{"formula": "C4H18B10N2", "sg": "C2/c, monoclinic", "xc": "r2SCAN+rVV10 shifted to the HSE06 gap", "n (E ∥ b, λ = 589 nm)": 1.77, "real part of the refractive index at 589 nm with the electric field 20° off the a axis": 1.79, "refractive index (589 nm, 43° from c)": 2.21}
{"formula": "BaBiO4Rb", "sg": "I4mm, tetragonal", "xc": "r2SCAN shifted to the HSE06 gap", "refractive index perpendicular to the c axis at 589 nm": 2.12, "refractive index along the c axis at 589 nm": 2.22}
{"formula": "C9H12Cl2N4", "sg": "P-1", "xc": "r2SCAN+rVV10 shifted to the HSE06 gap", "refractive index at 589 nm for light polarized at 34° to b": 1.60, "real part of the refractive index at 589 nm with the electric field 13° off the a axis": 1.78, "refractive index (589 nm, 33° from c)": 1.86}
{"formula": "C9H9ClO", "sg": "Fdd2, orthorhombic", "xc": "r2SCAN+rVV10 shifted to the HSE06 gap", "RI at 589 nm (along a)": 1.77, "n (E ∥ b, λ = 589 nm)": 1.97, "refractive index along the c axis at 589 nm": 1.62}
{"formula": "K2BaCd2O4", "sg": "C2/m", "xc": "r2SCAN shifted to the HSE06 gap", "real part of the refractive index at 589 nm with the electric field 19° off the a axis": 1.85, "n (E ∥ b, λ = 589 nm)": 1.88, "refractive index (589 nm, 56° from c)": 2.07}
{"formula": "columbite-type CdO6V2", "xc": "r2SCAN shifted to the HSE06 gap", "RI at 589 nm (along a)": 2.68, "n (E ∥ b, λ = 589 nm)": 2.45, "refractive index along the c axis at 589 nm": 2.61}
{"formula": "Ba2HgS5", "sg": "Pnma, orthorhombic", "xc": "r2SCAN+rVV10 shifted to the HSE06 gap", "RI at 589 nm (along a)": 2.42, "n (E ∥ b, λ = 589 nm)": 2.41, "refractive index along the c axis at 589 nm": 2.28}
{"formula": "O4Rb4Rh", "sg": "I4/m, tetragonal", "xc": "r2SCAN shifted to the HSE06 gap", "refractive index perpendicular to the c axis at 589 nm": 2.20, "refractive index along the c axis at 589 nm": 1.76}
{"formula": "BeCl4NaTl", "sg": "P2_1/m, monoclinic", "xc": "r2SCAN+rVV10 shifted to the HSE06 gap", "real part of the refractive index at 589 nm with the electric field 8° off the a axis": 1.81, "n (E ∥ b, λ = 589 nm)": 1.83, "principal refractive index at 589 nm (axis nearly normal to the ab plane)": 1.86}
{"formula": "Na4PbS6Si2", "sg": "C2, monoclinic", "xc": "r2SCAN shifted to the HSE06 gap", "refractive index at 589 nm normal to the ab plane": 2.30, "n (E ∥ b, λ = 589 nm)": 2.40, "RI at 589 nm (along a)": 2.41}
{"formula": "BaMn2O4", "sg": "P21/m", "xc": "r2SCAN+U shifted to the HSE06 gap", "n (E ∥ b, λ = 589 nm)": 1.93, "refractive index at 589 nm normal to the ab plane": 2.12, "RI at 589 nm (along a)": 2.21}
{"formula": "BiRb2Te4Y", "sg": "P2/m, monoclinic", "xc": "r2SCAN shifted to the HSE06 gap with spin–orbit coupling", "principal refractive index at 589 nm (axis nearly normal to the ab plane)": 3.18, "n (E ∥ b, λ = 589 nm)": 3.92, "real part of the refractive index at 589 nm with the electric field 7° off the a axis": 4.15}
{"formula": "K2PdPo2", "sg": "Immm, orthorhombic", "xc": "r2SCAN+rVV10 shifted to the HSE06 gap", "RI at 589 nm (along a)": 3.32, "n (E ∥ b, λ = 589 nm)": 2.85, "refractive index along the c axis at 589 nm": 2.29}
{"formula": "AgCl6K4", "sg": "P4/mnc, tetragonal", "xc": "r2SCAN+rVV10 shifted to the HSE06 gap", "refractive index perpendicular to the c axis at 589 nm": 2.17, "refractive index along the c axis at 589 nm": 2.20}
{"formula": "C7H7NO4", "sg": "Pna2_1, orthorhombic", "xc": "r2SCAN+rVV10 shifted to the HSE06 gap", "RI at 589 nm (along a)": 1.93, "n (E ∥ b, λ = 589 nm)": 2.00, "refractive index along the c axis at 589 nm": 1.65}
{"formula": "BePo", "sg": "P6_3mc, hexagonal", "xc": "r2SCAN shifted to the HSE06 gap with spin–orbit coupling", "refractive index perpendicular to the c axis at 589 nm": 3.18, "refractive index along the c axis at 589 nm": 3.32}
{"formula": "Ca5Sn2Te2", "sg": "Cmce", "xc": "r2SCAN+rVV10 shifted to the HSE06 gap", "RI at 589 nm (along a)": 3.96, "n (E ∥ b, λ = 589 nm)": 3.66, "refractive index along the c axis at 589 nm": 3.89}
{"formula": "BiScUO6", "sg": "P-31c", "xc": "r2SCAN shifted to the HSE06 gap", "refractive index perpendicular to the c axis at 589 nm": 2.34, "refractive index along the c axis at 589 nm": 2.24}
{"formula": "CsCuO8Tc2", "sg": "P-3, trigonal", "xc": "r2SCAN shifted to the HSE06 gap", "refractive index perpendicular to the c axis at 589 nm": 3.58, "refractive index along the c axis at 589 nm": 2.83}
{"formula": "AgHS", "sg": "Aem2, orthorhombic", "xc": "r2SCAN+rVV10 shifted to the HSE06 gap", "RI at 589 nm (along a)": 2.35, "n (E ∥ b, λ = 589 nm)": 2.36, "refractive index along the c axis at 589 nm": 2.52}
{"formula": "Ac2Rb3Te6U", "sg": "C2/m, monoclinic", "xc": "r2SCAN+rVV10 shifted to the HSE06 gap", "principal refractive index at 589 nm (axis nearly normal to the ab plane)": 2.30, "n (E ∥ b, λ = 589 nm)": 2.34, "real part of the refractive index at 589 nm with the electric field 4° off the a axis": 2.35}
{"formula": "Cr2InO8Tl", "sg": "P-3m1, trigonal", "xc": "r2SCAN shifted to the HSE06 gap", "refractive index perpendicular to the c axis at 589 nm": 2.12, "refractive index along the c axis at 589 nm": 2.13}
{"formula": "C14H26N2O10", "sg": "P1", "xc": "r2SCAN+rVV10 shifted to the HSE06 gap", "refractive index at 589 nm nearly normal to the ac plane": 1.52, "589 nm index of refraction with vibration direction approximately normal to (100)": 1.61, "refractive index (589 nm, 4° from c)": 1.65}
{"formula": "Na2TiSnCl8", "sg": "P2/m", "xc": "r2SCAN+rVV10 shifted to the HSE06 gap", "n (E ∥ b, λ = 589 nm)": 0.33, "real part of the refractive index at 589 nm with the electric field 38° off the a axis": 1.99, "refractive index (589 nm, 39° from c)": 2.12}